DFT results

Compound  Symmetry  System  Theory  Calculated minimum direct band gap [eV]  measured
GeSiO4  I41md  -  GW (G0W0@r2SCAN)  6.089  -
LiAgHgSiSe3Te  P1  -  HSE06  1.489  -
I2 Zn1  No. 164  -  DD-r2SCANH  3.961  I2 Zn1 (I41/acd): band gap = 4.75 eV
CdHg5S2Te4  P3m1  -  Hartree-Fock  5.048  -
Al1 Br1 Hg1 S1  No. 8  cell parameters taken from HgAlSeBr  HSE06  2.988  -
Y2InSbTe6  Cm  on the lattice of Bi2InSbTe6  HSE06+D3(BJ)  1.222  -
Ga2 In2 S1 Te3  No. 156  biaxially strained by -3% in the (0001) plane  r2SCAN+D3(BJ)  1.108  -
Cl6 Cs2 Rb1 Rh1  No. 225  +1.5% [110]/[001] shear strain  DD-r2SCANH  5.499  -